DFT results

At the HSE06 level, bismuth replacing tantalum (Bi(Ta)) in ferroelectric lithium tantalate [R3c] shows a nearest-neighbor Bi-O distance (charge state 0) of 2.03 Å, a bismuth displacement from the lattice site in the 0 charge state of 0.04 Å, a nearest-neighbor Bi-O distance (charge state -2) of 2.21 Å and a bismuth displacement from the lattice site in the -2 charge state of 0.08 Å.
According to r2SCAN, Bi on Be's site in wurtzite BeO [P63mc] has a nearest-neighbor Bi-O distance (charge state -3) of 2.14 Å, a bismuth displacement from the lattice site in the -3 charge state of 0.31 Å, a nearest-neighbor Bi-O distance (charge state -4) of 2.35 Å, a bismuth displacement from the lattice site in the -4 charge state of 0.17 Å, a nearest-neighbor Bi-O distance (charge state -5) of 2.51 Å and a bismuth displacement from the lattice site in the -5 charge state of 0.04 Å.